Computed values

With DFT-PBEsol, we obtain for polar orthorhombic (Pca21) HfO2 with La on 12.5% of the cation sites and Nb on 12.5% of the cation sites (stress-free, one quasi-random Hf24La4Nb4O64 cell) (remark: not checked against measurements) a calculated VBM–CBM gap (counting any defect levels) of 3.02 eV.

With HSE06 on r2SCAN+rVV10 geometries, we obtain for Pca2₁ ZrO$_{2}$ with 3.12% Al on cation sites and 1.56% F on anion sites (stress-free, one quasi-random Zr31AlO63F cell, uniform polarization reversal with the polar and spacer layers swapping roles) (remark: the band's highest image may be no saddle; another path to the same state is lower) a calculated VBM–CBM gap (at the transition state) of 6.05 eV.

Calculations on polar orthorhombic (Pca21) HfO2 with Si on 12.5% of the cation sites, with the dopants filling adjacent cation planes in turn, normal to the polar phase's a axis (stress-free, Hf28Si4O64 cell) with DFT-HSE06 (remark: not checked against measurements) yield a calculated VBM–CBM gap (counting any defect levels) of 5.72 eV.

Calculations on wurtzite Ga0.75Sc0.25N with Gd on 4.17% of the cation sites (stress-free, one quasi-random Ga34Sc12Gd2N48 cell) with DFT (LDA) (remark: the same calculation in HSE06 missed its lab check; 4f levels left out) yield a calculated VBM–CBM gap (counting any defect levels) of 2.53 eV.

Calculations on monoclinic (P21/c) ZrO2 with Y on 3.12% of the cation sites and Nb on 3.12% of the cation sites (stress-free, one quasi-random Zr30YNbO64 cell) with HSE06 on r2SCAN+rVV10 geometries (remark: not checked against measurements) yield a calculated VBM–CBM gap (counting any defect levels) of 4.60 eV.

With DFT (LDA), we obtain for Ba-substituted m-phase ZrO$_{2}$ (P21/c) with a Ba cation fraction of 3.12% and a compensating O-vacancy fraction of 1.56% (clamped to the polar phase's (001) plane at +2% biaxial strain, in its own lowest orientation, one quasi-random Zr31BaO63 cell) (remark: not checked against measurements) a calculated VBM–CBM gap (counting any defect levels) of 3.63 eV.

With HSE06 on r2SCAN+rVV10 geometries, we obtain for sphalerite-type AlN with Y occupying 41.7% of the cation sublattice (stress-free, one quasi-random Al28Y20N48 cell) (remark: this method missed its lab check) a calculated VBM–CBM gap (counting any defect levels) of 3.28 eV.

With HSE06 on r2SCAN+rVV10 geometries, we obtain for tellurium-doped HfO$_{2}$ in the polar Pca2_1 phase, Te on 12.5% of cation sites (stress-free, one quasi-random Hf28Te4O64 cell, uniform polarization reversal with the polar and spacer layers swapping roles) a calculated VBM–CBM gap (at the transition state) of 4.45 eV.

Calculations on orthorhombic antipolar Hf$_{0.5}$Zr$_{0.5}$O$_{2}$ (space group No. 61, Pbca) containing gallium on 6.25% of its cation sites and charge-balancing oxygen vacancies on 1.56% of its O sites (clamped to the polar phase's (001) plane at -2% biaxial strain, in its own lowest orientation, one quasi-random Hf15Zr15Ga2O63 cell) with HSE06 on r2SCAN+rVV10 geometries (remark: not checked against measurements) yield a calculated VBM–CBM gap (counting any defect levels) of 5.25 eV.

Calculations on wurtzite GaN with Sc on 50% of the cation sites ((0001) film at -3% biaxial strain, one quasi-random Ga24Sc24N48 cell, lowest unconstrained path found for polarization reversal in 48 formula units) with HSE06 on r2SCAN+rVV10 geometries yield a calculated VBM–CBM gap (at the transition state) of 3.80 eV.

With DFT-r2SCAN, we obtain for orthorhombic antipolar Hf$_{0.5}$Zr$_{0.5}$O$_{2}$ (space group No. 61, Pbca) containing cerium on 9.38% of its cation sites (stress-free, one quasi-random Zr15Hf14Ce3O64 cell) (remark: not checked against measurements) a calculated VBM–CBM gap (counting any defect levels) of 2.41 eV.

Calculations on Gd-doped wurtzite Al$_{0.83}$Sc$_{0.17}$N with Gd on 2.08% of cation sites (stress-free, one quasi-random Al39Sc8GdN48 cell) with r2SCAN+rVV10 (remark: the same calculation in HSE06 missed its lab check; 4f levels left out) yield a calculated VBM–CBM gap (counting any defect levels) of 4.18 eV.

Calculations on Sc-doped, O-deficient tetragonal HfO$_{2}$ (P42/nmc) with Sc on 12.5% of cation sites and compensating vacancies on 3.12% of O sites (clamped to the polar phase's (001) plane at +2% biaxial strain, in its own lowest orientation, one quasi-random Hf28Sc4O62 cell) with HSE06 on r2SCAN+rVV10 geometries (remark: not checked against measurements; the tetragonal cell is distorted, and is tetragonal only on average) yield a calculated VBM–CBM gap (counting any defect levels) of 5.73 eV.

Calculations on perovskite CaTiO3 with 2 La for Ca and 2 Al for Ti in 8 formula units (one quasi-random cell, stress-free, space group P1) with HSE06 on r2SCAN+rVV10 geometries (remark: not checked against measurements) yield a calculated VBM–CBM gap of 3.77 eV.

With r2SCAN+rVV10, we obtain for the 180° domain wall on (31-40) in wurtzite GaN (an IDB* with a kink every 3½ cells, whose step moves those kinks) (remark: not checked against measurements; small changes of the gap are unreliable) a calculated VBM–CBM gap (of a single domain, on the supercell's k-mesh) of 2.37 eV, a calculated VBM–CBM gap (with the walls, on the supercell's k-mesh) of 2.38 eV, a valence band edge relative to the single-domain value of 0.02 eV and a CBO relative to a single domain of 0.03 eV.

Calculations on anion-doped polar o-ZrO$_{2}$ with 3.12% of the anion sites occupied by N and 1.56% of the O sites vacant as charge compensation ((111) film at +2% biaxial strain, Zr32O61N2 cell) with HSE06 on r2SCAN+rVV10 geometries (remark: not checked against measurements) yield a calculated VBM–CBM gap (counting any defect levels) of 4.58 eV.